First-principles data

Ba₂ZrTiO₆ [Fm3̄m], (001) plane strained biaxially by +0.5% by SCAN => average electron effective mass 0.66 mₑ